Calculated properties

BF₃ adsorbed on the clean Cu(100) surface (0.99 intact molecules per nm²) was studied in r2SCAN+rVV10, where its energy cost of deforming the surface to its adsorbed geometry equals 0.00 eV, its deformation energy of the adsorbate equals 0.01 eV, its adsorbate-surface interaction energy relative to the deformed fragments equals -0.30 eV, its nonlocal dispersion contribution to the adsorption energy equals -0.16 eV, its change in zero-point energy upon adsorption equals 0.00 eV and its harmonic wavenumber of the highest-frequency adsorbate mode equals 1431 1/cm.

Within PBEsol on HSE06 geometries, S on O's site next to Ti on Hf's site in monoclinic HfO2 in P21/c (charge +1, spin 1/2, on the O site with 3 Hf at a mean 2.08 Å, about C1 symmetry, nucleus: O with 4 Hf at 2.15 to 2.26 Å, 2.89 Å from the atom with the most spin) (remark: this charge is never the stable one) is found to have a ¹⁷O hyperfine coupling (A_xx + A_yy + A_zz)/3 of -9.60 MHz, an anisotropic part b of the ¹⁷O hyperfine interaction (A∥ = a_iso + 2b) of -6.63 MHz, a ¹⁷O NQCC of -0.57 MHz and a spin density integrated over the atom's Voronoi cell of 0.045 electrons.

Within G0W0@ωB97X-D3(BJ)//ωB97X-D3(BJ), gaseous WCp (name: (cyclopentadienyl)tungsten) (remark: not checked against measurements; a ground state's spin is unsure; a structure keeps a stray imaginary mode) is found to have a binding energy of the occupied level numbered 7 from the HOMO, degenerate sets counted once of 10.1 eV, a binding energy of the occupied level numbered 8 from the HOMO, degenerate sets counted once of 13.4 eV, a binding energy of the occupied level numbered 9 from the HOMO, degenerate sets counted once of 13.5 eV, a binding energy of the occupied level numbered 10 from the HOMO, degenerate sets counted once of 13.6 eV, a binding energy of the occupied level numbered 11 from the HOMO, degenerate sets counted once of 13.8 eV and a binding energy of the occupied level numbered 12 from the HOMO, degenerate sets counted once of 14.3 eV.

Within HSE06 on r2SCAN geometries, a Zn atom (bonded to 5 O at 1.99 to 2.13 Å) in gallium zinc oxide (amorphous, 1 Ga per 2 Zn) (quenched sample no. 3, free of defects) (remark: such values missed their lab check; a learned potential made the glass) is found to have a C_Q(⁶⁷Zn) of -10.7 MHz.

A K atom occupying a Ta lattice site in Ta₂C (ditantalum carbide) in P3̄m1 was studied in DFT (r2SCAN), where its net Bader charge of potassium equals 0.49 e, its K magnetic moment equals 0 Bohr magnetons, its relaxation volume ΔV_rel equals 7.3 Å^3, its shortest K-C interatomic distance equals 2.53 Å and its shortest K-Ta interatomic distance equals 2.84 Å.

Within rev-vdW-DF2, CH₂N adspecies on the Al termination of Ni₂Al₃(101̄1) is found to have a Bader charge on the adsorbate (net) of -2.35 e, a work function change upon adsorption at one adsorbate per 1.21 nm² of -0.08 eV and a highest adsorbate normal-mode frequency (harmonic approximation) of 2969 1/cm.

Within PBEsol on r2SCAN geometries, a Zn atom occupying a Si lattice site in TiSi (titanium monosilicide) in Pnma (remark: not checked against measurements) is found to have a solution energy of Zn relative to bulk Zn and bulk Si of 1.26 eV.

Within HSE06 on r2SCAN geometries, an O atom (bonded to 1 In and 2 Ga at 1.83 to 2.08 Å) in amorphous mixed oxide of indium, gallium and zinc in the atomic proportions 1:2:1 (quenched sample no. 6, free of defects) (remark: such values missed their lab check; a learned potential made the glass) is found to have a C_Q (e²qQ/h) of ¹⁷O of 5.15 MHz.

gaseous MnH(CO)4 (name: tetracarbonylhydridomanganese) was studied in binary-encounter-Bethe (BEB) theory on G0W0 levels//ωB97X-D3(BJ) (remark: not checked against measurements), where its Maxwell-averaged electron ionisation rate coefficient ⟨σv⟩ at T_e = 2 eV equals 4e-16 m³/s, its Maxwell-averaged electron ionisation rate coefficient ⟨σv⟩ at T_e = 3 eV equals 2.8e-15 m³/s, its Maxwell-averaged electron ionisation rate coefficient ⟨σv⟩ at T_e = 5 eV equals 1.7e-14 m³/s and its Maxwell-averaged electron ionisation rate coefficient ⟨σv⟩ at T_e = 10 eV equals 9.5e-14 m³/s.

Within HSE06+D3(BJ)//r2SCAN+rVV10, a single Pb adatom on bare InP(110) (remark: the same calculation in r2SCAN+rVV10 missed its lab check on metal adatoms) is found to have an adsorption energy referenced to the isolated gas-phase atom (negative if bound) of -2.694 eV.

A vacancy–C defect pair (V_N–C_N) in Si₂N₂O (disilicon dinitride oxide) in Cmc2₁ (lowest-energy configuration for each charge state) was studied in hybrid DFT (HSE06) (remark: the pair may not be bound; not checked against measurements), where its lowest principal value of the force dipole tensor at defect charge q = -2, Fermi level at the top of the valence band (positive when it dilates the crystal) equals -9.6 eV, its middle eigenvalue of the elastic dipole tensor, charge state -2, E_F at the valence band maximum (positive for lattice expansion) equals 8.1 eV and its largest elastic dipole eigenvalue at charge -2, Fermi energy at the valence-band maximum (positive if the lattice expands) equals 25.2 eV.

A suspended 0.93 nm diameter [100]-oriented nanowire of Mo₂N (dimolybdenum nitride) in I4₁/amd (24 atoms per unit cell, composition Mo₁₆N₈) was studied in DFT (r2SCAN), where its average bond length change upon relaxation from the ideal cut equals 0.4 % and its max. NW cross-sectional width (nucleus to nucleus) equals 8.6 Å.

Within r2SCAN on HSE06 geometries, a Mn atom occupying a Ga lattice site in InGaZnO₄ (indium gallium zinc oxide) in P2/m (Ga and Zn ordered in rows, charge -1, spin 5/2, about Cs symmetry, nucleus: Zn with 4 O at 1.93 to 2.01 Å, 3.33 Å from the atom with the most spin, mean of 2 alike) (remark: the isotropic part lacks core polarization) is found to have a ⁶⁷Zn Fermi contact parameter a of 1.46 MHz and a ⁶⁷Zn anisotropic hyperfine constant b (A∥ = a + 2b) of 0.13 MHz.

the reaction Ti(N(CH3)2)2Cl2* → Ti(N(CH3)2)Cl2* + N(CH3)2* on Si-terminated C54-TiSi2(111) precovered with 8.8 Cl per nm² (lateral cell area: 1.36 nm²) was studied in harmonic transition-state theory on r2SCAN+rVV10//rev-vdW-DF2 (remark: the same calculation in rev-vdW-DF2 missed its lab check on clean surfaces' barriers; the surface itself rearranges; the layer rearranges into a lower form than its reference; counts from the reactant's rearranged layer; the top may be too high, as its layer is in a higher form than the reactant's; the search may have missed a lower arrangement of the layer; may include a further rebuilding of the surface; DFT didn't follow the whole path; may be too fast, as any rise to the separated fragments isn't counted), where its log10 k_f(200 °C) in s⁻¹ equals -36.5, its log10 k_f(300 °C) in s⁻¹ equals -28.8 and its log10 k_f(400 °C) in s⁻¹ equals -23.3.

Within RPBE, NiAl₃ (nickel trialuminide) in Pnma (D0_11 (Fe3C-type), axes ordered c < a < b, relaxed shear in the (010)[001] system) is found to have a true shear stress at a shear strain of 19.2% of 7.64 GPa and a true shear stress at a shear strain of 21% of 7.47 GPa.

An unsupported (110) film with a thickness of 3.95 nm, made of Ir (iridium) in Fm3̄m (29-monolayer film, J ∥ [001], 300 K) was studied in DFT (r2SCAN) (remark: not checked against measurements; a lower magnetic state may have been missed), where its ballistic conductance per unit width for a Fermi level shift of -0.2 eV equals 62.8 G₀/nm, its ballistic conductance per unit width for a Fermi level shift of -0.1 eV equals 65.3 G₀/nm, its ballistic conductance per unit width for a Fermi level shift of +0.1 eV equals 69.3 G₀/nm and its ballistic conductance per unit width for a Fermi level shift of +0.2 eV equals 72.0 G₀/nm.

interstitial N at the coincidence interface of C54 TiSi2(001) with N-terminated wurtzite AlN(000-1) (area per solute 0.79 nm², commensurate at 4:9 surface cells, twist angle of 0.1°, in-plane strains of 2.5% and 1.9% in AlN, lattice axes labelled a < b < c) was studied in RPBE (remark: the same calculation in r2SCAN missed its lab check; an idealized interface, with no sites tried inside the AlN; on the faces it's nearly two separate defects; the fracture surfaces are metastable; may depend strongly on the coverage; the conductor would break within itself first), where its solute-induced change in the work of separation per solute atom in the Rice-Wang model, solute on the TiSi₂ side after fracture (negative = embrittling) equals -0.69 eV.

Within ωB97M-V/SMD//B3LYP-D4 with 12 explicit outer waters, the aqueous-phase conversion of [Mg(C₂HO₄)(H₂O)₄]⁺ to [Mg(C₂O₄)(H₂O)₄] with release of H⁺ (ligand, in any protonation state: oxalate) (remark: this method missed its lab check; the method's mean absolute error on like measurements is 1.6 log units) is found to have a pKa (25 °C) of -1.3 and a standard reaction Gibbs energy at 25 °C of -7.3 kJ/mol.

a near-interface Ga vacancy, Al₂SiO₅ on (0001) GaN (4.1 Å into the GaN from interface 2 (N-face (0001̄) GaN against Al₂SiO₅), site bonded to 4 N) was studied in hybrid DFT (HSE06) (remark: one site in one model; this method missed its lab check), where its a_iso (14N, atom with the most spin, q = +4) equals 33.8 MHz.

Within DFT (r2SCAN), an In atom (bonded to 6 O; 3.85 Å from the defect) (the higher in shift of 2 such) at an O vacancy (charge +2; the missing O was bonded to 2 In and 1 Zn; nearest metals Zn at 1.7 Å, In at 2.5 Å, In at 2.6 Å, In at 3.4 Å and In at 3.5 Å) in amorphous mixed oxide of indium, gallium and zinc in the atomic proportions 10:1:1 (remark: not checked against measurements; a learned potential made the glass; without the cell's charged background, about 0.2 eV higher per unit of positive charge; with the core hole its sign may differ) is found to have an In 1s binding energy shift in the initial-state approximation, relative to the In mean in the pristine film of 0.23 eV and an initial-state In 1s core-level binding energy shift relative to the same atom in the defect-free structure of 0.03 eV.

polar orthorhombic (Pca21) HfO2 with La on 6.25% of the cation sites and compensating vacancies on 1.56% of the O sites ((001) film at +2% biaxial strain, one quasi-random Hf30La2O63 cell, uniform polarization reversal through the tetragonal structure) was studied in HSE06 on r2SCAN+rVV10 geometries (remark: the tetragonal structure is no minimum here, so the path may pass by others), where its calculated E_g (at the transition state) equals 5.3 eV.

Within r2SCAN + Landauer transport, Sn at the symmetric (101̄3)[12̄10] tilt GB in Ru (hcp) (substitutional solute on the Ru site, 1.5 atoms nm⁻²) (remark: this method missed its lab check on pure metals' clean boundaries; may not be converged) is found to have an increase in resistance-area product over the clean boundary of 0.121 fΩ m², a RA of 0.439 fΩ m², an average electron reflection coefficient of 43.6 % and a conductance per area from the Landauer formula of 0.9938 ×10¹⁵ S/m².

AlCl₃F adsorbed on the Al-terminated Al₃Ta(110) surface pre-covered by 8.6 F nm⁻² (lateral cell area: 1.4 nm²) was studied in optB88-vdW//rev-vdW-DF2 (remark: the same calculation in rev-vdW-DF2 missed its lab check on clean surfaces; the surface itself rearranges; an adsorbed state may be short-lived), where its energy of formation from Al(s), HCl(g), HF(g) and H₂(g) equals -7.25 eV.

Within DFT-PBEsol, the band of the Si-H stretch of SiH bonded to three Si (3 modes per cell) beside the reacting site before the step SiHCl3(g) → SiHCl2* + Cl* (at two bonded surface atoms (bare Si and bare Si)) on Si(110) slab with H atoms on the remaining surface sites (A_cell = 1.3 nm²) is found to have an intensity-weighted band center in the harmonic approximation of 2084 1/cm.